| compound | symmetry | case | functional | remark | result |
|---|---|---|---|---|---|
| Ba2LaNbO6 | C2/m, #12 | ε_biax = -2.4% in the (001) plane | r²SCAN | without LO-TO splitting | highest Γ-point phonon frequency 777 cm-1 |
| NbW | Cmmm, #65 | - | GGA-PBE | - | ρ_calc 13.57 g/cm3; mean distance to the closest neighbouring atom 2.791 Å; cell length a 3.229 Å; unit-cell edge length b 4.554 Å; unit cell dimension c 4.605 Å; minimum nearest-neighbour distance for W 2.791 Å |
| CoNiSi2 | Pmn21 | +2% biaxial strain in the (100) plane, other dimensions held | DFT-LDA | - | D(E) averaged from about 0.2 eV below to about 0.2 eV above EF 0.393 states/eV per atom |
| ordered Ba0.5Ca0.5WO4 | I-4, #82 | under an applied pressure of 15 GPa | PBE0@PBE | - | calculated direct gap Eg,dir 6.754 eV |